Calculated properties

formula & space group & method & remark & magnetization M [μ_B/atom] \\
\hline
Y₂ZrTe₅ & C2/m, monoclinic & r2SCAN+rVV10 & - & 0.00 \\
K3Ba3Fe8Co4As12 & Cmmm & r²SCAN & - & 0.00 \\
ScIrS₃ & Pnma, orthorhombic & r2SCAN+rVV10 & - & 0.00 \\
In2SiSe5 & P-3m1 & r2SCAN+rVV10 & - & 0.00 \\
Fe₃TcO₈ & C2, monoclinic & r²SCAN & - & 0.00 \\
Mg10NbV5O16 & Cm & r2SCAN+U & - & 0.00 \\
SrGaO & P4/nmm, tetragonal & r²SCAN & - & 0.00 \\
Na₃LaOs₂Si₂O₁₂ & P2₁, monoclinic & HSE & - & 0.00 \\
HfZr₂C & Cm, monoclinic & r²SCAN & the magnetic order is undecided & 0.01 \\
NiSi₂Sb & P3̄, trigonal & r2SCAN+rVV10 & - & 0.00 \\
La₅YGe₄ & Cc, monoclinic & r²SCAN & the magnetic order is undecided & 0.00 \\
ScGeNbO6 & P-1 & r²SCAN & - & 0.00 \\